RuIrPdPt (P4mm) | r²SCAN | formation energy per atom -0.03 eV/atom
Sc6Bi2Sb3Te (C2/m, #12) | r2SCAN+rVV10 | formation energy per atom -1.09 eV/atom